DFT results

Q: What does TM give for a sheet of CdPSe2S [C2/m] (1L) (remark: doubtful: it includes the strain energy of another functional's geometry)?
A: The ΔH_f is -0.3 eV/atom.

Task: estimate the PBEsol result for Ta3NbP8 [P1].
Answer: ΔH_f -0.8 eV/atom

Q: What does optB86b-vdW give for Mg2Si [Pnma] (remark: doubtful: it includes the strain energy of another functional's geometry)?
A: The ΔH_f is -0.1 eV/atom.
When Mg2Si (cubic, Fm-3m) is measured, the formation enthalpy is -63.59 kJ/mol.

Task: estimate the r²SCAN+D3(BJ) result for As2OSeS [C2/m].
Answer: ΔH_f -0.5 eV/atom

Q: What does HSE06 give for Rb4Al3In3 [Imm2]?
A: The ΔH_f is 0.0 eV/atom.

Task: estimate the SevenNet-0 (machine-learned potential) result for Sc6Ru5Ge [Immm].
Answer: ΔH_f -0.6 eV/atom

Q: What does PET-MAD-S 1.6+D3(BJ) (machine-learned potential) give for Rb2ZrCl4Br2 [I4/m]?
A: The ΔH_f is -2.3 eV/atom.

Task: estimate the r2SCAN result for Ta3WSe8 [Cm] (remark: doubtful: it includes the strain energy of another functional's geometry).
Answer: ΔH_f -0.8 eV/atom

Task: estimate the HSE06 result for V3Mo2Ru [Cmmm] (remark: doubtful: it includes the strain energy of another functional's geometry).
Answer: ΔH_f -0.3 eV/atom

Task: estimate the r2SCAN result for Mg2Y2Cu [Ibam].
Answer: ΔH_f -0.1 eV/atom

Task: estimate the PBEsol result for ZnTaVO6 [Cm].
Answer: ΔH_f -2.3 eV/atom

Q: What does PET-OMat-S (machine-learned potential) give for ordered Hf0.2Zr0.3Ti0.5Zn [I4mm]?
A: The ΔH_f is -0.2 eV/atom.

Task: estimate the r2SCAN result for Pt7Ni2 [P-31m].
Answer: ΔH_f -0.1 eV/atom

Q: What does PBEsol give for La6InGe2 [P-62m]?
A: The ΔH_f is -0.6 eV/atom.

Q: What does SevenNet-0 (machine-learned potential) give for CsYSnCl6 [P312]?
A: The ΔH_f is -1.9 eV/atom.

Q: What does OFR2 give for Mg3La3Pt2Pd [P-62m] (remark: doubtful: it includes the strain energy of another functional's geometry)?
A: The ΔH_f is -0.8 eV/atom.

Task: estimate the LDA result for Ag4MoWO8 [F-43m] (remark: doubtful: it includes the strain energy of another functional's geometry).
Answer: ΔH_f -1.3 eV/atom

Q: What does optPBE-vdW give for PdAuAgIn [I-4m2] (remark: doubtful: it includes the strain energy of another functional's geometry)?
A: The ΔH_f is -0.2 eV/atom.

Q: What does r2SCAN give for W4ReS9Te [Cm] (remark: doubtful: it includes the strain energy of another functional's geometry)?
A: The ΔH_f is -0.7 eV/atom.

Q: What does PBEsol give for Ta2Fe3Ga [P63/mmc]?
A: The ΔH_f is -0.3 eV/atom.

Q: What does r2SCAN give for Y5ScCu4 [P4/mmm]?
A: The ΔH_f is -0.2 eV/atom.

Q: What does AM05 give for ordered Ga0.2Al0.8P0.2As0.8 [Imm2] (remark: doubtful: it includes the strain energy of another functional's geometry)?
A: The ΔH_f is -0.4 eV/atom.

Task: estimate the r2SCAN result for Ti5C4N [Immm].
Answer: ΔH_f -1.3 eV/atom

Task: estimate the BEEF-vdW result for MnAu3 [I4/mmm] (remark: doubtful: it includes the strain energy of another functional's geometry).
Answer: ΔH_f 0.0 eV/atom